TaVFe2 (space group P4/mmm) by r²SCAN -> wavelength of the dip in reflectivity 510 nm, reflectivity at the dip 50 %
Sc2Pd9Cu (space group P4/mmm) by r²SCAN -> wavelength of the dip in reflectivity 670 nm, reflectivity at the dip 47 %
Ca2Sc2Bi2As (space group I4/mmm) by r2SCAN+rVV10 -> wavelength of the dip in reflectivity 400 nm, reflectivity at the dip 42 %
YNiBN (space group P4/nmm) by r²SCAN -> wavelength of the dip in reflectivity 650 nm, reflectivity at the dip 27 %
SrLaNi2As2 (space group P-3m1) by r²SCAN -> wavelength of the dip in reflectivity 510 nm, reflectivity at the dip 28 %
Y2InAlC (space group P4/mmm) by r²SCAN -> wavelength of the dip in reflectivity 520 nm, reflectivity at the dip 53 %
Sc3Pd4Ga2 (space group C2/m) by r²SCAN -> wavelength of the dip in reflectivity 510 nm, reflectivity at the dip 38 %
TiMoGe (space group Pnma) by r²SCAN -> wavelength of the dip in reflectivity 450 nm, reflectivity at the dip 51 %